First-principles data

r2SCAN molecular dynamics run on IGZO (InGaZnO4), recoiling O atom, layered, Ga/Zn-ordered structure, axes b < a < c, bonded to 3 In and 1 Zn, 182-atom cell at 0 K, kicked about 3° off [001], 60° from pointing at a bonded neighbour, on a line that passes 1.7 Å from the Zn atom 4.1 Å ahead (remark: may be off, as a trajectory didn't conserve energy well) finished: greatest kinetic energy of any other atom (after a recoil of 14.3 eV) = 0.9 eV
r2SCAN run on amorphous InGaZnO_x (In/Ga/Zn molar ratio 2/1/1), Zn atom (bonded to 4 O at 1.87 to 2.07 Å), pristine structure from quench run 8 (remark: such values missed their lab check; a learned potential made the glass) finished: quadrupole coupling C_Q of ⁶⁷Zn = -30.2 MHz, field-gradient asymmetry η = 0.34